a MnNi₃(1 0 0) slab [I4/mmm] (5.3-Å-thick slab) was studied in PET-OMat-S (machine-learned potential), where its surface energy γ equals 2.33 J m⁻².
Within r²SCAN, Si substituting for As in La6As2P3Se [P-1] (1 in 6) is found to have a lattice parameter a of 4.326 angstrom, a unit-cell parameter b of 8.671 angstrom, a lattice constant c of 9.679 angstrom, an average bond length at the dopant site (6 nearest neighbors) of 3.067 angstrom and a volumetric strain based on volume per atom of 0.297 %.